Computed values

Calculations on O at the N position (O_N) (next to 3 Ge) in ordered Ge1.5Si1.5N4 [P-6] (O doping level: 6.25%) with DFT (PBEsol) (remark: doubtful) yield a net μ_spin per cell of 0.333 μB and a largest atomic spin magnetic moment of 0.020 μB. With DFT (r2SCAN), we obtain for Sb at the Se position (Sb_Se) (site 1 of 2) in ordered CdS0.6Se0.4 [R3m] (Sb doping level: 12.5%) (remark: doubtful: the moment doesn't fit the electron count, so bands are partly filled on this k-mesh) a net μ_spin per cell of 0.778 μB and a largest atomic spin magnetic moment of 0.195 μB. With DFT (PBEsol), we obtain for a neutral Mg vacancy defect (Vac_Mg) in ordered Mg0.5Cd0.5F2 [Cmmm] (+1.5% biaxial strain in the (010) plane ({110} in the parent tetragonal cell), 24-atom supercell) a net μ_spin per cell of 2 μB and a largest atomic spin magnetic moment of 0.178 μB. Calculations on a neutral interstitial Li atom (Li_i) in Ba3AlAs3 [Cmce] (simulation box of 28 atoms) with DFT (PBE) (remark: doubtful) yield a net μ_spin per cell of 0.433 μB and a largest atomic spin magnetic moment of 0.005 μB. With rev-vdW-DF2, we obtain for a neutral Se vacancy in ZrSnS3Se [P3m1] (24-atom cell) (remark: doubtful: the moment doesn't fit the electron count, so bands are partly filled on this k-mesh) a net μ_spin per cell of 1.335 μB and a largest atomic spin magnetic moment of 0.199 μB. Calculations on a neutral Si vacancy defect (Vac_Si) in ordered Sn0.25Ge0.25Si0.5O2 [Cmmm] (simulation box of 24 atoms) with DFT (r2SCAN) yield a net μ_spin per cell of 4 μB and a largest atomic spin magnetic moment of 0.573 μB. Calculations on P substituting for Si in Ge7Si [P3m1] (1 in 4) with PBEsol+U (remark: doubtful) yield a net μ_spin per cell of 0.137 μB and a largest atomic spin magnetic moment of 0.009 μB. With DFT (PBEsol), we obtain for a neutral In vacancy defect (Vac_In) in CsInO2 [P6_3/mmc] (simulation box of 32 atoms) a net μ_spin per cell of 2.999 μB and a largest atomic spin magnetic moment of 0.389 μB. Calculations on Ge substituting for As (next to 1 Ga and 3 In) in InGaAs2 [P3m1] (1 in 18) with DFT (PBEsol) (remark: doubtful) yield a net μ_spin per cell of 0.498 μB and a largest atomic spin magnetic moment of 0.070 μB. Calculations on Sn substituting for Cr in MnCr2O4 [I41md] (1 in 8) with DFT (LDA) (remark: doubtful: the moment doesn't fit the electron count, so bands are partly filled on this k-mesh) yield a net μ_spin per cell of 3.005 μB and a largest atomic spin magnetic moment of 4.069 μB. Calculations on a neutral Ge vacancy in Zn2GeO4 [I-42d] (28-atom cell) with DFT (PBEsol) yield a net μ_spin per cell of 4 μB and a largest atomic spin magnetic moment of 0.631 μB. With DFT (r2SCAN), we obtain for Ge at the Al position (Ge_Al) (site 2 of 3) in ordered Ga0.5Al0.5As [P3m1] (Ge doping level: 8.33%) (remark: doubtful: the moment doesn't fit the electron count, so bands are partly filled on this k-mesh) a net μ_spin per cell of 0.556 μB and a largest atomic spin magnetic moment of 0.088 μB. With DFT (PBE), we obtain for N substituting for O (5-fold site) in BaSrTi2O6 [R3m] (16.7% N) a net μ_spin per cell of 1 μB and a largest atomic spin magnetic moment of 0.269 μB. Calculations on F at the O position (F_O) (next to 1 Nb and 2 V) in Nb2WVO8 [P2/m] (F doping level: 12.5%) with hybrid DFT (HSE06) (remark: doubtful: the cell's symmetry or starting geometry may have kept it from a lower structure) yield a net μ_spin per cell of 1.04 μB and a largest atomic spin magnetic moment of 1.421 μB. Calculations on a neutral Mg vacancy defect (Vac_Mg) (site 1 of 3) in Mg5CdO6 [C2/m] (simulation box of 24 atoms) with PBE0 yield a net μ_spin per cell of 2 μB and a largest atomic spin magnetic moment of 0.448 μB. With DFT (r2SCAN), we obtain for Se at the Cl position (Se_Cl) in ordered KO3Br0.5Cl0.5 [R3m] (1 of 4 replaced) a net μ_spin per cell of 1 μB and a largest atomic spin magnetic moment of 0.173 μB.